Simulation summary

VIrGe in Pnma, no spin / DFT-r2SCAN / E_f: -0.34 eV atom⁻¹
PdCd in P4/mmm / DFT-r2SCAN / E_f: -0.46 eV atom⁻¹
LiOH in P4/nmm / DFT-r2SCAN / E_f: -1.63 eV atom⁻¹; vs expt.: formation enthalpy = -487.5 kJ/mol (298 K, reaction-solution calorimetry)
tetragonal CdLa₂Ni₂ in P4/mbm, #127 / r2SCAN+rVV10 / E_f: -0.32 eV atom⁻¹
monoclinic lithium monophosphide (LiP) in P2₁/c, #14 / DFT-r2SCAN / E_f: -0.61 eV atom⁻¹
tetragonal MgRu₂Sc₃ in P4/mmm, #123 / DFT-r2SCAN / E_f: -0.49 eV atom⁻¹
tetragonal Ag₅CdEu in I4̄m2, #119 / DFT-r2SCAN / E_f: -0.18 eV atom⁻¹
monoclinic yttrium thiophosphate (YPS₄) in C2/m, #12 / r2SCAN+rVV10 / E_f: -1.15 eV atom⁻¹
monoclinic CuNbO₃ in C2/m, #12 / DFT-r2SCAN / E_f: -2.14 eV atom⁻¹
monoclinic AuFO in C2/c, #15 / r2SCAN+D4 / E_f: -0.61 eV atom⁻¹
rhombohedral AsPSi₇Zn in R3m, #160 / DFT-r2SCAN / E_f: -0.08 eV atom⁻¹
LiGdO2 in P21/m / DFT-r2SCAN / E_f: -3.01 eV atom⁻¹
MnFeCo4Ge2 in Amm2, no spin / DFT-r2SCAN / E_f: 0.30 eV atom⁻¹
MoSi2-type PdTi₂ / DFT-r2SCAN / E_f: -0.45 eV atom⁻¹
Hg(NO3)2 in Ccce / r2SCAN+rVV10 / E_f: -0.30 eV atom⁻¹
Pt5ZnP in P4/mmm / DFT-r2SCAN / E_f: -0.47 eV atom⁻¹
orthorhombic Ge₄Mo₃Si₂ in Pnma, #62 / DFT-r2SCAN / E_f: -0.26 eV atom⁻¹
tetragonal Ge₂NdRh₂ in I4/mmm, #139 / DFT-r2SCAN / E_f: -0.97 eV atom⁻¹
tetragonal As₄CaCsPd₄ in P4/mmm, #123 / DFT-PBE / E_f: -0.57 eV atom⁻¹
alpha-magnesium chloride in R3̄m, #166 / r2SCAN+rVV10 / E_f: -2.23 eV atom⁻¹; vs expt.: formation enthalpy = -641.3 kJ/mol (hexagonal, 298 K)
rhombohedral AlNaO₆Ti₂ in R3̄, #148 / DFT-r2SCAN / E_f: -3.10 eV atom⁻¹
trigonal F₂LiNa₃O₄Sc₂ in P3m1, #156 / BEEF-vdW / E_f: -2.91 eV atom⁻¹
ThNb2Si2C in P4/mmm / DFT-r2SCAN / E_f: -0.67 eV atom⁻¹
orthorhombic Ag₂Br₃Cs₂I in Pmma, #51 / r2SCAN+rVV10 / E_f: -1.20 eV atom⁻¹